At the r2SCAN level, SrCu4Ag8 (#139) shows a lightness in the CIE L*a*b* color space of 89, a CIELAB red-green coordinate a* of 2, a CIELAB yellow-blue coordinate b* of 14 and a chroma (C*ab) of 14.
At the r2SCAN level, Y3MgZn8 (#160) shows a DOS at EF of 0.40 per eV per atom.
At the r2SCAN level, PdPtZn2 (Fm-3m) shows a Drude plasma frequency of 7.17 eV, a √⟨v_F²⟩ of 8.89 ×10⁵ m/s and a ρ0 × λ of 9.32 ×10⁻¹⁶ Ω m².
At the r2SCAN+rVV10 level, K(H2)(SH) (Pmc21) shows a K 3p orbital occupancy per atom of 6.0, a K 3p-band center vs. VBM (occupied states) of -13.09 eV, a H 1s orbital occupancy per atom of 0.9, a H 1s-band center vs. VBM (occupied states) of -6.01 eV, a S 3p orbital occupancy per atom of 5.0 and a S 3p-band center vs. VBM (occupied states) of -1.32 eV.
According to r2SCAN+U, Ac2CoMnO6 (Fm-3m) has an electron band mass of 0.75 mₑ.
At the r2SCAN level, Y5Ga4 (#12) shows a Drude plasma frequency of 2.14 eV, a √⟨v_F²⟩ of 3.03 ×10⁵ m/s, a ρ0 × λ of 34.8 ×10⁻¹⁶ Ω m², a smallest intraband plasma frequency of 2.02 eV, a maximum plasma frequency of 2.23 eV and a figure of merit ρλ along the optimal transport axis of 31.7 ×10⁻¹⁶ Ω m².
At the r2SCAN shifted to the HSE06 gap level, LiPaO3 (#62) shows a long-wavelength index of refraction of 2.22, a high-frequency dielectric constant of 4.94, a refractive index at 589 nm of 2.29, a double refraction at long wavelengths of 0.106, a 589 nm birefringence of 0.109 and an Abbe number Vd of 24.
At the r2SCAN+SOC level, Ba2CdO2Br2 (#12) shows an Eg (r2SCAN+SOC) of 3.88 eV.
At the r2SCAN level, V4PtGa (Cmc21) shows a partial DOS of V 3d states at EF per eV and V atom of 0.79, a partial DOS of Pt 5d states at EF per eV and Pt atom of 0.27, a partial DOS of Ga 4s states at EF per eV and Ga atom of 0.029 and a partial DOS of Ga 4p states at EF per eV and Ga atom of 0.13.
According to r2SCAN, Pt5Zn (C2/m) has a partial DOS of Pt 5d states at EF per eV and Pt atom of 1.05 and a partial DOS of Zn 3d states at EF per eV and Zn atom of 0.009.
According to r2SCAN+SOC, C9H8MgN2O6 (#9) has a hole-band spin splitting of 0.00 meV and a spin-orbit-induced spin splitting in the conduction band of 0.00 meV.
According to r2SCAN, Sc2Zn3Ga (#25) has a Sc 3d orbital occupancy per atom of 2.1, an occupied Sc 3d band center relative to the Fermi level of -1.69 eV, a Zn 3d orbital occupancy per atom of 9.9, an occupied Zn 3d band center relative to the Fermi level of -7.42 eV, a Ga 4s orbital occupancy per atom of 1.3 and an occupied Ga 4s band center relative to the Fermi level of -6.78 eV.